| compound | symmetry | functional | shear modulus [GPa] | modulus of elasticity in tension [GPa] | Poisson ratio (ν) | calculated density [g/cc] | bulk modulus (K) [GPa] | A^U | lab value |
|---|---|---|---|---|---|---|---|---|---|
| Zr₃TiZn₈ | R3m | DFT (r2SCAN) | 72.2 | 179 | 0.24 | 7.24 | 114 | 0.00 | - |
| MgRh₄ | I4/m | DFT (r2SCAN) | 107 | 272 | 0.28 | 10.3 | 203 | 0.50 | - |
| LaAu₄As | F4̄3m | DFT (r2SCAN) | 18.5 | 52.7 | 0.42 | 13.3 | 114 | 0.03 | - |
| La₄B₄Br₅ | C2/m | r2SCAN+rVV10 | 18.4 | 45.3 | 0.23 | 5.00 | 19.0 | 5.2 | - |
| CaRuRhGe₂ | I4̄m2 | DFT (r2SCAN) | 60.0 | 153 | 0.28 | 7.20 | 112 | 0.27 | - |
| BaSrCa2Ni | P4/mmm | DFT (r2SCAN) | 11.3 | 28.7 | 0.27 | 3.03 | 20.5 | 0.07 | - |
| Ca₆Au₃Ge₅ | Cm | DFT (r2SCAN) | 35.1 | 88.1 | 0.25 | 6.05 | 59.3 | 0.11 | - |
| BiThTe | P4/nmm | r2SCAN+rVV10 | 31.7 | 83.1 | 0.31 | 10.1 | 72.8 | 1.0 | - |
| YCuAu | Cmcm | DFT (r2SCAN) | 33.5 | 89.7 | 0.34 | 9.85 | 90.5 | 0.74 | - |
| Pd₅BiSe₂ | I4/mmm | r2SCAN+rVV10 | 19.4 | 51.5 | 0.32 | 9.88 | 47.2 | 0.97 | - |
| NdNi₄Si | Cmmm | DFT (r2SCAN) | 67.9 | 178 | 0.31 | 8.16 | 158 | 0.23 | - |
| FeCo₅Ga₂ | I4/mmm | DFT (r2SCAN) | 91.8 | 235 | 0.28 | 8.78 | 180 | 0.89 | - |
| Sr₃Rh₂Ga₉ | Immm | DFT (r2SCAN) | 38.5 | 93.4 | 0.21 | 6.41 | 46.5 | 1.3 | - |
| BaGa2Sn2 | I4/mmm | DFT (r2SCAN) | 19.9 | 52.5 | 0.32 | 6.34 | 47.7 | 2.2 | - |
| KAl₂(PO₄)₂(OH)·4H₂O | Pba2 | r2SCAN+rVV10 | 40.1 | 98.6 | 0.23 | 2.51 | 59.2 | 0.35 | density 2.45 g/cm³ (minyulite) |
| SrCaNF | R3m | DFT (r2SCAN) | 22.0 | 59.1 | 0.34 | 3.90 | 62.7 | 9.5 | - |
| AuCu3-type YbSn₃ | - | DFT (r2SCAN) | 27.3 | 70.3 | 0.29 | 8.56 | 55.2 | 0.12 | - |
| Fe₆Al₂C | P4/mmm | DFT (r2SCAN) | 77.4 | 200 | 0.29 | 6.41 | 158 | 1.2 | - |
| orthorhombic PtBi₂ | - | r2SCAN+rVV10 | 37.5 | 99.5 | 0.33 | 13.1 | 95.6 | 0.25 | density 13.34 g/cm³ (pararammelsbergite, 298 K) |
| KNaSmTaO₅ | P4/nmm | DFT (r2SCAN) | 42.5 | 110 | 0.29 | 5.90 | 84.1 | 0.74 | - |
| V3O4F2 | Pmn21 | r2SCAN+U | 87.9 | 229 | 0.30 | 4.46 | 190 | 1.2 | - |
| CrSbS4 | C2/m | r2SCAN+rVV10 | 26.0 | 63.8 | 0.23 | 3.97 | 27.9 | 6.4 | - |
| Ca3MgNi8 | R3m | DFT (r2SCAN) | 50.2 | 130 | 0.30 | 5.87 | 108 | 0.16 | - |
| CaSc₂Pt₃ | P4/mmm | DFT (r2SCAN) | 40.5 | 108 | 0.34 | 10.5 | 111 | 0.23 | - |